Calculated properties

BiBa2Li2As (#187) by LDA => calculated bandgap energy 0.53 eV
ordered Ga0.2Al0.8P0.2As0.8 (#44), at 1.5 GPa by r2SCAN => average volume per atom 21.9 Å3/atom